Relaxed structures from a DFT study of AlH3(N(CH3)3) adsorbed on Al-terminated Al3Ta(110) precovered with 7.2 Br per nm²

They can include metastable forms and reference structures, such as a clean host or a free molecule. Learned potentials proposed many of the starting structures, and made any amorphous part.

A slab (Al67Br10C3H12NTa18), relaxed in rev-vdW-DF2 with the first 48 atoms held:
111
Lattice="10.8783 0 0 -2.7196 12.8247 0 0 0 30" pbc="T T F"
Al 1.36 2.138 6
Al 4.079 2.138 6
Al 6.799 2.138 6
Al 9.518 2.138 6
Al -1.36 6.412 6
Al 1.36 6.412 6
Al 4.079 6.412 6
Al 6.799 6.412 6
Al -1.36 10.687 6
Al 1.36 10.687 6
Al 4.079 10.687 6
Al 6.799 10.687 6
Al 0 0 7.36
Ta 2.72 0 7.36
Al 5.439 0 7.36
Ta 8.159 0 7.36
Ta 0 4.275 7.36
Al 2.72 4.275 7.36
Ta 5.439 4.275 7.36
Al 8.159 4.275 7.36
Al 0 8.55 7.36
Ta 2.72 8.55 7.36
Al 5.439 8.55 7.36
Ta 8.159 8.55 7.36
Al 1.36 2.138 8.72
Al 4.079 2.138 8.72
Al 6.799 2.138 8.72
Al 9.518 2.138 8.72
Al -1.36 6.412 8.72
Al 1.36 6.412 8.72
Al 4.079 6.412 8.72
Al 6.799 6.412 8.72
Al -1.36 10.687 8.72
Al 1.36 10.687 8.72
Al 4.079 10.687 8.72
Al 6.799 10.687 8.72
Ta 0 0 10.079
Al 2.72 0 10.079
Ta 5.439 0 10.079
Al 8.159 0 10.079
Al 0 4.275 10.079
Ta 2.72 4.275 10.079
Al 5.439 4.275 10.079
Ta 8.159 4.275 10.079
Ta 0 8.55 10.079
Al 2.72 8.55 10.079
Ta 5.439 8.55 10.079
Al 8.159 8.55 10.079
Al 1.405 2.128 11.426
Al 6.78 2.133 11.381
Al 9.52 2.147 11.419
Al -1.362 6.427 11.443
Al 1.376 6.403 11.423
Al 4.086 6.425 11.435
Al 6.797 6.439 11.404
Al -1.372 10.673 11.446
Al 1.324 10.668 11.402
Al 4.068 10.692 11.446
Al 6.803 10.689 11.416
Al 4.084 2.113 11.598
Ta 8.142 0.014 12.711
Ta 2.712 8.556 12.725
Ta -0.038 12.744 12.733
Ta 0.037 4.262 12.831
Ta 5.454 4.295 12.777
Al 8.165 4.243 12.909
Al 0.002 8.528 12.937
Ta 8.155 8.575 12.889
Al 2.719 12.724 12.916
Al 10.859 0.023 12.956
Al 2.747 4.252 12.992
Al 5.425 8.626 12.992
Al 6.755 2.063 14.018
Al 1.264 2.124 14.096
Al 9.432 2.106 14.13
Al 6.69 6.375 14.07
Al 1.385 6.463 14.143
Al 4.019 6.499 14.13
Al 1.392 10.614 14.106
Al 6.736 10.807 14.126
Al 9.499 6.29 14.163
Al -1.341 10.776 14.223
Al 4.067 10.681 14.258
H 0.023 4.258 14.662
Br 3.191 1.095 15.205
Al 4.652 3.45 15.176
H 9.004 5.316 15.616
H 9.072 2.893 15.675
Br 8.62 8.096 15.708
Br 5.384 7.121 16.154
Br 7.901 11.433 16.211
Al -0.828 4.19 16.312
Br 0.445 10.318 16.306
Br 6.316 1.735 16.406
Br 0.845 6.23 16.615
Br 4.166 10.727 16.613
Br 0.739 2.493 16.945
Br 3.859 4.157 17.229
H 7.197 4.427 17.279
H 7.962 6.019 17.59
H 8.387 2.342 18.009
C 7.807 5.007 17.983
N 9.124 4.335 18.179
C 8.876 2.979 18.754
H -0.879 6.156 18.842
H 7.273 5.065 18.946
H 9.827 2.526 19.05
C -0.965 5.115 19.172
H 0.037 4.678 19.27
H 8.22 3.08 19.634
H 9.401 5.082 20.147

A slab (Al67Br10C3H12NTa18), relaxed in rev-vdW-DF2 with the first 48 atoms held:
111
Lattice="10.8783 0 0 -2.7196 12.8247 0 0 0 30" pbc="T T F"
Al 1.36 2.138 6
Al 4.079 2.138 6
Al 6.799 2.138 6
Al 9.518 2.138 6
Al -1.36 6.412 6
Al 1.36 6.412 6
Al 4.079 6.412 6
Al 6.799 6.412 6
Al -1.36 10.687 6
Al 1.36 10.687 6
Al 4.079 10.687 6
Al 6.799 10.687 6
Al 0 0 7.36
Ta 2.72 0 7.36
Al 5.439 0 7.36
Ta 8.159 0 7.36
Ta 0 4.275 7.36
Al 2.72 4.275 7.36
Ta 5.439 4.275 7.36
Al 8.159 4.275 7.36
Al 0 8.55 7.36
Ta 2.72 8.55 7.36
Al 5.439 8.55 7.36
Ta 8.159 8.55 7.36
Al 1.36 2.138 8.72
Al 4.079 2.138 8.72
Al 6.799 2.138 8.72
Al 9.518 2.138 8.72
Al -1.36 6.412 8.72
Al 1.36 6.412 8.72
Al 4.079 6.412 8.72
Al 6.799 6.412 8.72
Al -1.36 10.687 8.72
Al 1.36 10.687 8.72
Al 4.079 10.687 8.72
Al 6.799 10.687 8.72
Ta 0 0 10.079
Al 2.72 0 10.079
Ta 5.439 0 10.079
Al 8.159 0 10.079
Al 0 4.275 10.079
Ta 2.72 4.275 10.079
Al 5.439 4.275 10.079
Ta 8.159 4.275 10.079
Ta 0 8.55 10.079
Al 2.72 8.55 10.079
Ta 5.439 8.55 10.079
Al 8.159 8.55 10.079
Al 1.354 2.146 11.405
Al 4.089 2.134 11.429
Al -1.342 6.424 11.427
Al 1.39 6.448 11.438
Al 6.796 6.4 11.409
Al -1.386 10.695 11.438
Al 1.34 10.7 11.435
Al 4.051 10.68 11.386
Al 6.759 10.665 11.395
Al 6.827 2.105 11.45
Al 9.52 2.116 11.6
Al 4.074 6.421 11.594
Ta 2.681 0.008 12.721
Ta 8.132 8.549 12.734
Ta 2.68 8.633 12.744
Ta 5.388 12.735 12.732
Ta 5.471 4.244 12.79
Ta 0.032 4.314 12.786
Al 5.419 8.543 12.866
Al 2.684 12.801 12.942
Al 8.139 12.781 12.939
Al 2.746 4.302 12.971
Al 8.189 4.25 12.971
Al -0.029 8.625 13.004
Al 3.995 2.046 14.134
Al 1.341 2.111 14.055
Al 1.25 6.398 14.109
Al 6.788 6.441 14.076
Al 9.454 6.501 14.121
Al 6.8 10.619 14.082
Al 4.05 10.681 14.092
Al 6.681 2.185 14.151
Al -1.401 10.718 14.212
Al 1.303 10.735 14.208
Br 8.587 1.085 15.203
Al 10.048 3.469 15.178
Al 4.604 5.077 15.188
Br 3.143 7.456 15.207
H -1.422 10.837 16.018
Br 5.283 1.586 16.225
Br -0.174 7.008 16.241
Br 5.406 10.292 16.19
Br 0.848 1.982 16.471
Br 6.268 6.564 16.494
Br 1.782 10.784 16.537
Br 8.771 4.042 17.033
Br 3.308 4.515 17.034
H 8.614 8.568 17.316
Al -1.756 11.589 17.526
H 7.59 12.014 17.498
H 7.197 9.295 18.132
H -0.57 12.458 18.122
H 0.004 9.092 18.169
C 8.216 8.915 18.278
N -1.802 10.005 18.807
H 8.196 8.067 18.983
C -0.44 9.483 19.091
H 0.188 10.299 19.469
H -0.499 8.675 19.84
H 7.478 10.919 19.859
C 8.485 10.533 20.064
H -1.763 11.345 20.45
H 8.427 9.729 20.816

A slab (Al67Br10C3H12NTa18), relaxed in rev-vdW-DF2 with the first 48 atoms held:
111
Lattice="10.8783 0 0 -2.7196 12.8247 0 0 0 30" pbc="T T F"
Al 1.36 2.138 6
Al 4.079 2.138 6
Al 6.799 2.138 6
Al 9.518 2.138 6
Al -1.36 6.412 6
Al 1.36 6.412 6
Al 4.079 6.412 6
Al 6.799 6.412 6
Al -1.36 10.687 6
Al 1.36 10.687 6
Al 4.079 10.687 6
Al 6.799 10.687 6
Al 0 0 7.36
Ta 2.72 0 7.36
Al 5.439 0 7.36
Ta 8.159 0 7.36
Ta 0 4.275 7.36
Al 2.72 4.275 7.36
Ta 5.439 4.275 7.36
Al 8.159 4.275 7.36
Al 0 8.55 7.36
Ta 2.72 8.55 7.36
Al 5.439 8.55 7.36
Ta 8.159 8.55 7.36
Al 1.36 2.138 8.72
Al 4.079 2.138 8.72
Al 6.799 2.138 8.72
Al 9.518 2.138 8.72
Al -1.36 6.412 8.72
Al 1.36 6.412 8.72
Al 4.079 6.412 8.72
Al 6.799 6.412 8.72
Al -1.36 10.687 8.72
Al 1.36 10.687 8.72
Al 4.079 10.687 8.72
Al 6.799 10.687 8.72
Ta 0 0 10.079
Al 2.72 0 10.079
Ta 5.439 0 10.079
Al 8.159 0 10.079
Al 0 4.275 10.079
Ta 2.72 4.275 10.079
Al 5.439 4.275 10.079
Ta 8.159 4.275 10.079
Ta 0 8.55 10.079
Al 2.72 8.55 10.079
Ta 5.439 8.55 10.079
Al 8.159 8.55 10.079
Al 4.057 2.14 11.412
Al 9.501 2.148 11.44
Al 1.354 6.413 11.444
Al 4.081 6.402 11.437
Al 6.803 6.392 11.415
Al 9.518 6.39 11.414
Al -1.376 10.684 11.396
Al 1.386 10.706 11.408
Al 4.116 10.709 11.44
Al 1.343 2.145 11.461
Al 6.791 2.129 11.45
Al 6.793 10.687 11.589
Ta 5.427 4.242 12.701
Ta 2.755 8.553 12.699
Ta -0.02 12.818 12.702
Ta 8.133 0.055 12.753
Ta 8.171 8.497 12.771
Al 8.134 4.25 12.914
Al 0.043 8.611 12.931
Al 8.156 12.793 12.868
Ta 0.001 4.283 12.99
Al 2.731 4.297 13.016
Al 5.449 8.527 12.995
Al 2.696 12.816 12.977
Al 4.116 2.139 14.104
Al 6.776 6.307 14.116
Al -1.336 6.579 14.1
Al 3.941 10.593 14.133
Al -1.374 10.697 14.062
Al 1.275 10.716 14.111
Al 1.43 2.017 14.248
Al 9.473 2.075 14.204
Al 4.114 6.378 14.192
Al 1.445 6.569 14.196
Al 6.756 2.063 14.252
H 0.034 4.227 14.891
Al 7.398 9.255 15.207
Br 5.855 11.598 15.21
H 8.842 2.942 15.651
H 9.424 6.186 15.741
Al 9.314 4.518 15.852
Br -0.038 1.096 16.131
Br 0.669 7.682 16.201
Br 3.106 2.423 16.287
Br 2.464 10.909 16.251
Br 6.963 5.131 16.379
Br 3.657 6.005 16.488
Br -1.691 10.539 16.521
Br 6.544 1.533 16.573
Br 6.175 8.602 17.057
H 1.015 5.132 17.412
H 0.781 3.354 17.462
N 9.902 4.493 17.819
C 0.501 4.307 17.921
H -0.849 6.609 18.037
H 9.478 2.415 18.053
C 9.219 3.368 18.527
H 8.133 3.508 18.481
C 9.544 5.76 18.53
H 8.459 5.899 18.523
H 0.795 4.299 18.983
H 9.549 3.359 19.578
H -0.976 5.684 19.569

A slab (Al67Br10C3H12NTa18), relaxed in rev-vdW-DF2 with the first 48 atoms held:
111
Lattice="10.8783 0 0 -2.7196 12.8247 0 0 0 30" pbc="T T F"
Al 1.36 2.138 6
Al 4.079 2.138 6
Al 6.799 2.138 6
Al 9.518 2.138 6
Al -1.36 6.412 6
Al 1.36 6.412 6
Al 4.079 6.412 6
Al 6.799 6.412 6
Al -1.36 10.687 6
Al 1.36 10.687 6
Al 4.079 10.687 6
Al 6.799 10.687 6
Al 0 0 7.36
Ta 2.72 0 7.36
Al 5.439 0 7.36
Ta 8.159 0 7.36
Ta 0 4.275 7.36
Al 2.72 4.275 7.36
Ta 5.439 4.275 7.36
Al 8.159 4.275 7.36
Al 0 8.55 7.36
Ta 2.72 8.55 7.36
Al 5.439 8.55 7.36
Ta 8.159 8.55 7.36
Al 1.36 2.138 8.72
Al 4.079 2.138 8.72
Al 6.799 2.138 8.72
Al 9.518 2.138 8.72
Al -1.36 6.412 8.72
Al 1.36 6.412 8.72
Al 4.079 6.412 8.72
Al 6.799 6.412 8.72
Al -1.36 10.687 8.72
Al 1.36 10.687 8.72
Al 4.079 10.687 8.72
Al 6.799 10.687 8.72
Ta 0 0 10.079
Al 2.72 0 10.079
Ta 5.439 0 10.079
Al 8.159 0 10.079
Al 0 4.275 10.079
Ta 2.72 4.275 10.079
Al 5.439 4.275 10.079
Ta 8.159 4.275 10.079
Ta 0 8.55 10.079
Al 2.72 8.55 10.079
Ta 5.439 8.55 10.079
Al 8.159 8.55 10.079
Al 4.069 2.156 11.424
Al 6.801 2.157 11.417
Al 9.523 2.16 11.421
Al 1.358 6.386 11.441
Al 4.07 6.396 11.398
Al -1.342 10.689 11.402
Al 6.794 10.69 11.411
Al 1.354 2.148 11.462
Al -1.353 6.423 11.455
Al 6.799 6.442 11.452
Al 4.089 10.648 11.577
Al 1.376 10.655 11.562
Ta 2.747 0.024 12.742
Ta 5.437 4.312 12.707
Ta 2.728 8.432 12.688
Ta 8.173 8.581 12.731
Ta 8.158 0.035 12.769
Al 5.454 0.007 12.888
Al 8.136 4.282 12.929
Al 0.026 8.619 12.905
Al -2.695 12.785 12.925
Ta -0.009 4.269 12.99
Al 2.72 4.267 12.977
Al 5.444 8.588 12.95
Al 9.515 1.993 14.114
Al 4.126 2.196 14.12
Al 6.776 2.22 14.118
Al 4.131 6.405 14.093
Al -1.334 10.703 14.089
Al 6.836 10.69 14.097
Al 1.403 6.509 14.226
Al 6.777 6.523 14.241
Al 9.45 6.496 14.196
Al 1.432 1.978 14.265
H -0.103 4.341 14.895
Br 2.753 9.822 15.021
Al 1.054 11.899 15.005
Al 4.44 11.862 15.015
H 9.298 2.408 15.75
H 8.711 5.589 15.65
Al 9.176 4.04 15.924
Br -0.102 7.4 16.136
Br 0.42 0.887 16.228
Br 3.079 6.147 16.276
Br 3.367 2.65 16.367
Br 6.831 3.342 16.483
Br 6.51 7.138 16.539
Br 6.053 10.798 16.549
Br -0.465 10.776 16.562
Br 2.806 12.684 16.732
H 0.689 5.183 17.441
H 0.882 3.402 17.496
N 9.79 4.098 17.885
C 0.393 4.266 17.961
H 9.885 1.986 18.144
H 9.396 6.185 18.075
H 8.035 5.119 18.524
C 9.434 2.855 18.636
C 9.124 5.246 18.569
H 8.346 2.74 18.668
H 0.699 4.332 19.018
H 9.452 5.272 19.621
H 9.83 2.944 19.66

A slab (Al67Br10C3H12NTa18), relaxed in rev-vdW-DF2 with the first 48 atoms held:
111
Lattice="10.8783 0 0 -2.7196 12.8247 0 0 0 30" pbc="T T F"
Al 1.36 2.138 6
Al 4.079 2.138 6
Al 6.799 2.138 6
Al 9.518 2.138 6
Al -1.36 6.412 6
Al 1.36 6.412 6
Al 4.079 6.412 6
Al 6.799 6.412 6
Al -1.36 10.687 6
Al 1.36 10.687 6
Al 4.079 10.687 6
Al 6.799 10.687 6
Al 0 0 7.36
Ta 2.72 0 7.36
Al 5.439 0 7.36
Ta 8.159 0 7.36
Ta 0 4.275 7.36
Al 2.72 4.275 7.36
Ta 5.439 4.275 7.36
Al 8.159 4.275 7.36
Al 0 8.55 7.36
Ta 2.72 8.55 7.36
Al 5.439 8.55 7.36
Ta 8.159 8.55 7.36
Al 1.36 2.138 8.72
Al 4.079 2.138 8.72
Al 6.799 2.138 8.72
Al 9.518 2.138 8.72
Al -1.36 6.412 8.72
Al 1.36 6.412 8.72
Al 4.079 6.412 8.72
Al 6.799 6.412 8.72
Al -1.36 10.687 8.72
Al 1.36 10.687 8.72
Al 4.079 10.687 8.72
Al 6.799 10.687 8.72
Ta 0 0 10.079
Al 2.72 0 10.079
Ta 5.439 0 10.079
Al 8.159 0 10.079
Al 0 4.275 10.079
Ta 2.72 4.275 10.079
Al 5.439 4.275 10.079
Ta 8.159 4.275 10.079
Ta 0 8.55 10.079
Al 2.72 8.55 10.079
Ta 5.439 8.55 10.079
Al 8.159 8.55 10.079
Al 6.789 2.14 11.349
Al 1.398 2.123 11.432
Al 9.536 2.145 11.426
Al 1.356 6.406 11.428
Al 4.06 6.421 11.439
Al 6.792 6.449 11.389
Al 9.513 6.415 11.424
Al -1.367 10.673 11.447
Al 1.358 10.661 11.379
Al 6.774 10.699 11.391
Al 4.093 2.124 11.579
Al 4.061 10.678 11.564
Ta -0.015 12.766 12.745
Ta 8.127 0.058 12.766
Ta 0.055 4.256 12.804
Ta 5.475 4.314 12.803
Ta 2.654 8.507 12.785
Ta 8.099 8.584 12.842
Al 2.707 12.743 12.835
Al 8.206 4.288 12.882
Al 5.393 8.596 12.896
Al 2.744 4.268 12.97
Al -0.064 8.514 13.037
Al 10.866 0.014 13.055
Al 6.748 2.137 13.928
Al 6.729 6.378 14.005
Al 1.204 10.704 13.982
Al 1.258 2.124 14.103
Al 9.442 2.145 14.136
Al -1.312 6.29 14.129
Al 6.74 10.764 14.055
Al 1.349 6.44 14.156
Al 4.066 6.538 14.239
Al -1.424 10.719 14.187
H 0.072 4.247 14.647
Al 4.545 3.414 15.095
Br 3.277 1.112 15.192
Al 4.587 12.123 15.155
Br 3 9.868 15.34
H 9.158 5.379 15.631
Br 7.957 7.842 15.624
H 9.098 2.926 15.67
Al -0.726 4.202 16.305
Br 4.599 7.04 16.508
Br -0.677 10.485 16.469
Br 6.308 10.839 16.519
Br 0.995 6.08 16.706
Br 6.277 0.425 16.92
Br 0.781 2.414 16.924
Br 4.469 3.611 17.389
H 7.538 5.379 17.405
H 7.632 3.008 17.558
H 8.87 6.394 18.049
N 9.211 4.3 18.161
C 8.293 5.472 18.196
H 9.046 2.181 18.28
C 8.398 3.063 18.34
H -0.132 5.34 19.201
H 7.78 5.51 19.171
H 7.897 3.092 19.322
H -0.037 3.557 19.306
C -0.716 4.417 19.301
H 9.593 4.445 20.244

A slab (Al67Br10C3H12NTa18), relaxed in rev-vdW-DF2 with the first 48 atoms held:
111
Lattice="10.8783 0 0 -2.7196 12.8247 0 0 0 30" pbc="T T F"
Al 1.36 2.138 6
Al 4.079 2.138 6
Al 6.799 2.138 6
Al 9.518 2.138 6
Al -1.36 6.412 6
Al 1.36 6.412 6
Al 4.079 6.412 6
Al 6.799 6.412 6
Al -1.36 10.687 6
Al 1.36 10.687 6
Al 4.079 10.687 6
Al 6.799 10.687 6
Al 0 0 7.36
Ta 2.72 0 7.36
Al 5.439 0 7.36
Ta 8.159 0 7.36
Ta 0 4.275 7.36
Al 2.72 4.275 7.36
Ta 5.439 4.275 7.36
Al 8.159 4.275 7.36
Al 0 8.55 7.36
Ta 2.72 8.55 7.36
Al 5.439 8.55 7.36
Ta 8.159 8.55 7.36
Al 1.36 2.138 8.72
Al 4.079 2.138 8.72
Al 6.799 2.138 8.72
Al 9.518 2.138 8.72
Al -1.36 6.412 8.72
Al 1.36 6.412 8.72
Al 4.079 6.412 8.72
Al 6.799 6.412 8.72
Al -1.36 10.687 8.72
Al 1.36 10.687 8.72
Al 4.079 10.687 8.72
Al 6.799 10.687 8.72
Ta 0 0 10.079
Al 2.72 0 10.079
Ta 5.439 0 10.079
Al 8.159 0 10.079
Al 0 4.275 10.079
Ta 2.72 4.275 10.079
Al 5.439 4.275 10.079
Ta 8.159 4.275 10.079
Ta 0 8.55 10.079
Al 2.72 8.55 10.079
Ta 5.439 8.55 10.079
Al 8.159 8.55 10.079
Al 9.532 2.142 11.433
Al 4.07 2.154 11.412
Al 6.813 2.159 11.448
Al 1.369 6.385 11.402
Al 4.078 6.4 11.427
Al 6.784 6.441 11.416
Al -1.353 10.697 11.409
Al 6.788 10.7 11.41
Al 1.352 2.143 11.454
Al 9.514 6.425 11.458
Al 1.355 10.644 11.592
Al 4.077 10.652 11.579
Ta -0.001 4.272 12.741
Ta 5.437 4.306 12.716
Ta 2.723 8.42 12.703
Ta 8.145 8.593 12.729
Ta 2.723 0.036 12.757
Ta 8.157 0.037 12.764
Al 5.444 0.008 12.886
Al 2.714 4.295 12.933
Al 5.428 8.557 12.94
Al 0.002 0.037 12.968
Al 8.166 4.304 13.017
Al -0.01 8.535 12.968
Al 4.114 2.191 14.086
Al 1.315 6.391 14.112
Al 6.832 6.427 14.116
Al -1.356 10.699 14.084
Al 6.785 10.704 14.081
Al 6.794 2.224 14.19
Al 9.492 2.162 14.178
Al 1.376 2.158 14.266
Al 4.095 6.404 14.257
Al 9.504 6.424 14.251
Br 2.722 9.828 15.02
Al 1.016 11.906 15.039
Al 4.416 11.915 15.041
Br -0.167 1.536 16.238
Br 3.134 2.6 16.261
Br 2.384 6.125 16.278
Br 5.81 6.869 16.27
Br 7.376 2.913 16.404
Br -0.587 10.731 16.517
Br 6.031 10.765 16.525
Br -1.285 6.586 16.59
Br 2.722 12.678 16.738
H 4.75 3.943 18.265
H 3.661 1.367 19.019
H 2.433 3.84 18.991
C 5.026 4.387 19.23
H 4.967 5.486 19.151
H 6.053 4.09 19.477
H 2.622 5.38 19.893
C 2.713 4.281 19.956
N 4.107 3.897 20.286
Al 4.235 1.845 20.449
H 5.819 1.663 20.669
H 2.04 3.901 20.734
H 4.441 5.592 21.536
C 4.492 4.492 21.588
H 3.268 1.604 21.711
H 5.516 4.184 21.834
H 3.812 4.126 22.367

A slab (Al66Br10Ta18), relaxed in rev-vdW-DF2 with the first 48 atoms held:
94
Lattice="10.8783 0 0 -2.7196 12.8247 0 0 0 30" pbc="T T F"
Al 1.36 2.138 6
Al 4.079 2.138 6
Al 6.799 2.138 6
Al 9.518 2.138 6
Al -1.36 6.412 6
Al 1.36 6.412 6
Al 4.079 6.412 6
Al 6.799 6.412 6
Al -1.36 10.687 6
Al 1.36 10.687 6
Al 4.079 10.687 6
Al 6.799 10.687 6
Al 0 0 7.36
Ta 2.72 0 7.36
Al 5.439 0 7.36
Ta 8.159 0 7.36
Ta 0 4.275 7.36
Al 2.72 4.275 7.36
Ta 5.439 4.275 7.36
Al 8.159 4.275 7.36
Al 0 8.55 7.36
Ta 2.72 8.55 7.36
Al 5.439 8.55 7.36
Ta 8.159 8.55 7.36
Al 1.36 2.138 8.72
Al 4.079 2.138 8.72
Al 6.799 2.138 8.72
Al 9.518 2.138 8.72
Al -1.36 6.412 8.72
Al 1.36 6.412 8.72
Al 4.079 6.412 8.72
Al 6.799 6.412 8.72
Al -1.36 10.687 8.72
Al 1.36 10.687 8.72
Al 4.079 10.687 8.72
Al 6.799 10.687 8.72
Ta 0 0 10.079
Al 2.72 0 10.079
Ta 5.439 0 10.079
Al 8.159 0 10.079
Al 0 4.275 10.079
Ta 2.72 4.275 10.079
Al 5.439 4.275 10.079
Ta 8.159 4.275 10.079
Ta 0 8.55 10.079
Al 2.72 8.55 10.079
Ta 5.439 8.55 10.079
Al 8.159 8.55 10.079
Al 1.352 2.147 11.408
Al 4.093 2.134 11.428
Al -1.346 6.419 11.428
Al 6.792 6.403 11.41
Al -1.384 10.685 11.416
Al 1.34 10.687 11.408
Al 4.051 10.679 11.401
Al 6.763 10.666 11.406
Al 6.83 2.108 11.452
Al 1.389 6.445 11.458
Al 9.518 2.121 11.602
Al 4.074 6.429 11.596
Ta 2.687 0.002 12.689
Ta 8.127 8.549 12.735
Ta 5.395 12.739 12.734
Ta 5.47 4.243 12.797
Ta 0.031 4.312 12.796
Ta 2.67 8.634 12.78
Al 5.405 0.002 12.938
Al -0.03 8.586 12.937
Al 5.415 8.57 12.877
Al 8.143 12.811 12.932
Al 8.187 4.241 12.98
Al 2.747 4.301 12.989
Al 3.983 2.043 14.134
Al 1.342 2.102 14.069
Al 6.771 6.444 14.077
Al 9.429 6.493 14.133
Al 6.797 10.634 14.119
Al -1.404 10.691 14.133
Al 1.314 10.748 14.121
Al 4.055 10.714 14.114
Al 6.651 2.183 14.154
Al 1.222 6.369 14.17
Br 8.55 1.107 15.197
Al 10.063 3.452 15.203
Al 4.642 5.044 15.211
Br 3.117 7.448 15.238
Br 5.208 1.399 16.21
Br -0.221 6.986 16.231
Br 5.379 10.357 16.254
Br -0.038 10.704 16.282
Br 0.8 1.846 16.459
Br 6.259 6.576 16.485
Br 8.771 4.028 17.035
Br 3.308 4.421 16.995
